Computed values

crystal  system  method  remark  calculated centroid of the minority-spin Tl p-derived in-gap level, measured from the valence band maximum [eV]  calculated lower edge of the minority-spin Tl p in-gap level relative to the valence band maximum [eV]  calculated top of the spin-minority Tl p states within the gap relative to the valence band maximum [eV]  filling of the minority-spin thallium p level in the gap [%]  fraction on the thallium atom of the minority-spin Tl p level in the gap [%]
4H-SiC (P63mc) with Tl on 1.56% of the C sites (7.6×10²⁰ cm⁻³)  periodic array of neutral dopants, site beside 4 Si (hexagonal), at the undoped r2SCAN lattice, site symmetry 3m, no spin-orbit coupling  TASK on r2SCAN geometries  not checked against measurements; another form is close in energy, and other methods may prefer it  1.78  1.38  2.18  66  32